Calculated properties

rev-vdW-DF2 run on NH2NH adsorbed on the Mo(110) surface with 2.3 preadsorbed acetylacetonate ligands per nm², 1.75 nm² cell, acac: acetylacetonate (remark: the layer has a lower arrangement that the search missed) finished: minimum adsorbate–surface N–Mo distance = 2.14 Å, adsorbate N–H bond length = 1.03 Å, d_N–N of the adsorbed species = 1.46 Å